Computed values

DFT (r2SCAN) run on ScTi2Fe3 in P4/mmm, Ta substituting for Ti, 1 in 8 finished: a = 2.985 Å, unit cell dimension c = 9.069 Å, mean dopant-site bond length (CN = 8) = 2.554 Å, change in average atomic volume = 0.972 %
DFT (r2SCAN) run on calcium lanthanum selenide CaLa2Se4 in P2/m, no. 10 finished: a = 7.212 Å, unit-cell edge length b = 4.373 Å, unit cell dimension c = 7.482 Å